Simulation summary

At the MACE-MPA-0 (machine-learned potential) level, orthorhombic copper gallium silicide Cu8GaSi2 in Immm, no. 71 shows a bulk modulus of 124 GPa.
At the PET-OMat-S (machine-learned potential) level, the (001) facet of orthorhombic platinum copper antimonide Pt6Cu5Sb in Immm, no. 71 (5.9 Å thick) shows a surface formation energy of 1.86 J/m².
According to PBEsol, monoclinic Ni2ZnSn3Pb intermetallic in Cm, no. 8 has a volume of 19.8 Å³ per atom.
According to PET-MAD-S 1.6 (machine-learned potential), a Se substitutional on Cl (next to 5 Ag and 1 Na) in tetragonal sodium silver chloride NaAg2Cl3 in I4/mmm, no. 139 (1 out of 15) has a ΔE_sub of 1.18 eV.
At the r²SCAN level, the (10-10) facet of trigonal Zr2Ni4ZnAl intermetallic in P-3m1, no. 164 (10.5 Å thick) shows a density of electronic states g(E) within roughly 0.2 eV on either side of the Fermi level of 0.585 states/eV per atom.
At the HSE06 level, MgSnPAs in Cc shows a theoretical direct band gap of 1.693 eV.
At the r2SCAN+SOC level, a neutral missing Pt atom in tetragonal Ti3Pt2Ga intermetallic in P4/mmm, no. 123 (24-atom simulation cell) shows a density of electronic states g(E) within roughly 0.4 eV on either side of the Fermi level of 0.947 states/eV per atom.
At the LDA+SOC level, the (001) surface of CrAl12 in Im-3 (7.5 Å film) shows a work function φ of 4.20 eV.
At the HSE03 level, orthorhombic sodium germanide NaGe6 in Cmcm, no. 63 shows a theoretical band gap of 0.00 eV.
At the r²SCAN level, orthorhombic Y3Pd3ZnCd2 intermetallic in Amm2, no. 38 shows a heat of formation of -0.75 eV atom⁻¹.
According to PBEsol, Ni substituting for Pt in MgPt2Zn2Ga2 in R-3m (1 in 8) has a density of electronic states g(E) within roughly 0.4 eV on either side of the Fermi level of 0.271 states/eV per atom.
According to r²SCAN, CsRbNa4AsP in C2 has a theoretical band gap of 0.57 eV.
According to PBEsol, the (10-10) surface of PdPtGe in P63mc (3.5 Å film) has a density of electronic states g(E) within roughly 0.2 eV on either side of the Fermi level of 0.360 states/eV per atom.
At the MACE-MPA-0 (machine-learned potential) level, a neutral Ni-on-Al antisite (site 4 of 7) in triclinic Rh3CoNi3Al7 intermetallic in P1, no. 1 (28-atom cell, chemical potentials of the pure elements) shows a formation energy E_f of 1.48 eV.
At the PBEsol level, a neutral Si-on-Mn antisite (site 2 of 2) in tetragonal Na2MnSiSe4 in P-4, no. 81 (32-atom simulation cell) shows a total magnetic moment per cell of 5 μB and a largest single-site spin moment (m_max) of 4.164 μB.
At the rev-vdW-DF2 level, the (001) surface of ZrNiGe in P4/nmm (12.8 Å film) shows a work function φ of 3.37 eV.